Calculated properties

HfTa2Nb2N5 (space group Amm2)
functional: PET-OMat-S (machine-learned potential)
highest phonon frequency at q = 0 for the cell used in the calculation: 638.8 cm^-1
ΔE relative to the I4mm ordered structure (40% unlike pairs): 10.85 meV/atom

iron antimonate (space group Cmmm), uniaxial strain ∥ [010]: +2.4%
functional: MACE-MPA-0 (machine-learned potential)
highest phonon frequency at q = 0 for the cell used in the calculation: 639.4 cm^-1
energy relative to the unstrained structure: 3.985 meV/atom
σ_uniaxial (tensile > 0): 4.473 GPa

rhombohedral KNbO3 (space group R3m)
functional: PBEsol
highest phonon frequency at q = 0 for the cell used in the calculation: 887.1 cm^-1

perovskite potassium tantalate
functional: r2SCAN
highest phonon frequency at q = 0 for the cell used in the calculation: 929.4 cm^-1

SrLa (space group Cmmm)
functional: PBEsol
highest phonon frequency at q = 0 for the cell used in the calculation: 100.7 cm^-1

zinc oxide (space group R-3m), lattice parameters set to NiO values
functional: PBE
highest phonon frequency at q = 0 for the cell used in the calculation: 555.9 cm^-1

CaSrO2 (space group P4/mmm)
functional: MACE-MPA-0 (machine-learned potential)
highest phonon frequency at q = 0 for the cell used in the calculation: 357.4 cm^-1

cadmium oxide (space group Fm-3m)
functional: SevenNet-l3i5 (machine-learned potential)
highest phonon frequency at q = 0 for the cell used in the calculation: 402.1 cm^-1

cupric oxide, 2D form, lattice parameters set to SnO values
functional: PBEsol
remark: doubtful
highest phonon frequency at q = 0 for the cell used in the calculation: 634.1 cm^-1

WSiC2 (space group P3m1), ordered P3m1 structure with 38% unlike-atom pairs
functional: SevenNet-l3i5 (machine-learned potential)
highest phonon frequency at q = 0 for the cell used in the calculation: 864.3 cm^-1
configurational energy (P63mc ordering taken as zero): -20.87 meV/atom

Li2TaNbO6 (space group C2/c)
functional: MACE-MPA-0 (machine-learned potential)
highest phonon frequency at q = 0 for the cell used in the calculation: 726.0 cm^-1
configurational energy (C2 ordering taken as zero): 0.000 meV/atom

rhombohedral Bi (space group R-3m)
functional: PW91
highest phonon frequency at q = 0 for the cell used in the calculation: 104.9 cm^-1

CrMoO6 (space group P4/n)
functional: PBE
remark: doubtful
highest phonon frequency at q = 0 for the cell used in the calculation: 1031 cm^-1

manganese selenide (space group I-4m2), (110) in-plane biaxial strain of +1%
functional: LDA
highest phonon frequency at q = 0 for the cell used in the calculation: 251.9 cm^-1
largest local magnetic moment (spin contribution): 3.728 Bohr magnetons
energy relative to the unstrained structure: 0.460 meV/atom
avg. in-plane stress (+ = tension): 0.348 GPa

SnSi3O8 (space group Immm)
functional: SevenNet-0 (machine-learned potential)
highest phonon frequency at q = 0 for the cell used in the calculation: 916.9 cm^-1
configurational energy (Cmmm ordering taken as zero): 9.687 meV/atom

B2 sodium chloride (space group Pm-3m)
functional: PBE
highest phonon frequency at q = 0 for the cell used in the calculation: 79.89 cm^-1
energy difference ΔE vs. the rock salt (B1) structure: 154.8 meV/atom

MnGaS2I (space group P2/m)
functional: PET-OMat-S (machine-learned potential)
highest phonon frequency at q = 0 for the cell used in the calculation: 340.8 cm^-1

zirconia (space group Ccce), lattice parameters set to TiO2 values
functional: r2SCAN
highest phonon frequency at q = 0 for the cell used in the calculation: 856.0 cm^-1

NiGa4 (space group I4/mmm)
functional: PET-OMat-S (machine-learned potential)
highest phonon frequency at q = 0 for the cell used in the calculation: 245.2 cm^-1

iron (space group I4/mmm), uniaxial strain ∥ [001]: -1.2%
functional: MACE-MPA-0 (machine-learned potential)
highest phonon frequency at q = 0 for the cell used in the calculation: 130.5 cm^-1

HfWO5 (space group Pmn2_1)
functional: PET-OMAD-S (machine-learned potential)
highest phonon frequency at q = 0 for the cell used in the calculation: 958.1 cm^-1

magnesium oxide (space group Fm-3m)
functional: PBEsol
highest phonon frequency at q = 0 for the cell used in the calculation: 559.5 cm^-1

iron(II) sulfide (space group I-4m2)
functional: PET-OMat-S (machine-learned potential)
highest phonon frequency at q = 0 for the cell used in the calculation: 373.4 cm^-1

TaSbO5 (space group Pmmm)
functional: MACE-MPA-0 (machine-learned potential)
highest phonon frequency at q = 0 for the cell used in the calculation: 888.6 cm^-1
configurational energy (Pmma ordering taken as zero): 31.46 meV/atom

CaSnO2 (space group Pmma)
functional: LDA
highest phonon frequency at q = 0 for the cell used in the calculation: 431.6 cm^-1

fcc cobalt
functional: PET-OMat-S (machine-learned potential)
highest phonon frequency at q = 0 for the cell used in the calculation: 239.5 cm^-1

TiV3O8 (space group Pmm2)
functional: SevenNet-0 (machine-learned potential)
highest phonon frequency at q = 0 for the cell used in the calculation: 680.4 cm^-1
configurational energy (Immm ordering taken as zero): -1.512 meV/atom

HTaO3 (space group R3c)
functional: PET-OMat-S (machine-learned potential)
highest phonon frequency at q = 0 for the cell used in the calculation: 1266 cm^-1

PbAsO3 (space group Fm-3m)
functional: MACE-MPA-0 (machine-learned potential)
highest phonon frequency at q = 0 for the cell used in the calculation: 503.9 cm^-1

silver sulfide (space group P4_32_12)
functional: MACE-MPA-0 (machine-learned potential)
highest phonon frequency at q = 0 for the cell used in the calculation: 229.5 cm^-1

Sn3SSe2 (space group Cmmm)
functional: PET-MAD-S 1.6 (machine-learned potential)
highest phonon frequency at q = 0 for the cell used in the calculation: 165.8 cm^-1
configurational energy (I4/mmm ordering taken as zero): 1.442 meV/atom

Sr2HfTiO6 (space group P4/mbm)
functional: SevenNet-l3i5 (machine-learned potential)
highest phonon frequency at q = 0 for the cell used in the calculation: 808.9 cm^-1
configurational energy (I4/m ordering taken as zero): -3.368 meV/atom